Calculated properties

amorphous mixed oxide of indium, gallium and zinc in the atomic proportions 1:1:2, In atom (neighbours O at 2.14, 2.17, 2.18 and 2.18 Å; H at 2.38 Å; nearest metal Zn at 2.75 Å; 2.02 Å from the defect) with the most spin in its sphere at an O vacancy holding one H (charge 0; as H on metal; the missing O was bonded to 3 In and 1 Zn; nearest metals Zn at 1.9 Å, In at 2.0 Å, In at 2.3 Å, In at 2.6 Å and Zn at 3.7 Å) by HSE06 on r2SCAN geometries (remark: a learned potential made the glass; it may ionize in a larger cell; this form is never the stable one in HSE06) -> s-like net spin within the atom's PAW radius 0.186 electrons, np↑ − np↓ within the atomic PAW sphere 0.061 electrons, net spin of d character in the atom's projector augmented-wave sphere 0.005 electrons